At the r2SCAN level, Y₃Co₈ (Im3̄m) shows a calculated density of 7.26 g/cm^3, an E_compound − E_competing phases of -41 meV per atom, a cohesive energy of the solid of 4.70 eV/atom and a Fermi-level density of states of 0.51 per eV per atom.
At the r2SCAN level, Cs₃CuO₂ (P2₁/m) shows a calculated density of 4.88 g/cm^3, an E_compound − E_competing phases of 10 meV per atom and a cohesive energy of the solid of 3.07 eV/atom.
At the r²SCAN+rVV10 level, K₂AgBSe₄ (P1̄) shows a calculated density of 4.10 g/cm^3, an E_compound − E_competing phases of 57 meV per atom and a cohesive energy of the solid of 3.43 eV/atom.
According to PBE, Cd₃PCl₃ (P3̄m1) has a calculated density of 4.15 g/cm^3, an E_compound − E_competing phases of -1 meV per atom and a cohesive energy of the solid of 2.22 eV/atom. Experiment gives Cd3PCl3 (trigonal, P-3) a density of 4.4 g/cm³ (powder, measured density).
At the r²SCAN+U level, CoFe₃O₆ (R32) shows a calculated density of 5.40 g/cm^3.
According to r²SCAN+rVV10, Ba₃H₃O (P3̄1m) has a calculated density of 4.58 g/cm^3, a cohesive energy of the solid of 3.51 eV/atom and a Fermi-level density of states of 0.177 per eV per atom.
At the r2SCAN level, Ni₃C (R3̄c) shows a calculated density of 8.15 g/cm^3, an E_compound − E_competing phases of 76 meV per atom, a cohesive energy of the solid of 5.32 eV/atom and a Fermi-level density of states of 0.67 per eV per atom. In experiments on Ni3C (trigonal, R-3c), the density is 7.957 g/cm³.
At the r2SCAN level, Ba₃MnSe₄ (I4̄3m) shows a calculated density of 5.37 g/cm^3, an E_compound − E_competing phases of 155 meV per atom and a cohesive energy of the solid of 4.32 eV/atom.
According to r²SCAN+D4, (SeO₂)(Cl₂)₂ (Fdd2) has a calculated density of 2.51 g/cm^3 and an E_compound − E_competing phases of 116 meV per atom.
At the PBE level, UPt₄In (F4̄3m) shows a calculated density of 16.90 g/cm^3, an E_compound − E_competing phases of 71 meV per atom, a cohesive energy of the solid of 5.71 eV/atom and a Fermi-level density of states of 1.22 per eV per atom.
At the PBE level, TbTmF6 (Fm-3m) shows a calculated density of 4.43 g/cm^3 and an E_compound − E_competing phases of 6 meV per atom.
According to r2SCAN, TcAl6 (Cmcm) has a calculated density of 3.88 g/cm^3, an E_compound − E_competing phases of 14 meV per atom, a cohesive energy of the solid of 4.25 eV/atom and a Fermi-level density of states of 0.22 per eV per atom. In experiments on it, the density is 3.83 g/cm³ (X-ray).